{"formula": "TiSiO4", "sg": "Cmmm", "xc": "GGA-PBE", "hole mass (harmonic mean over directions) [m_e]": 1.786}
{"formula": "AlBN2", "sg": "Pmma, #51", "xc": "HSE06@PBE", "calculated band gap [eV]": 3.52}
{"formula": "Zn2As2O7", "sg": "C2/m, #12", "xc": "GGA-PBEsol", "mean distance from the Zn site to its 4 nearest neighbours [Å]": 2.058}
{"formula": "YGd", "sg": "R-3m, #166", "xc": "GGA-PBE", "remark": "not the ground state", "formation energy [eV per atom]": 0.03}